Simulation summary

1. Cd4TeSSe2 [Cm], (1+1) SL: PBE avg. distance from S to its 6 NNs 2.854 Å, avg. distance from Te to its 6 NNs 3.019 Å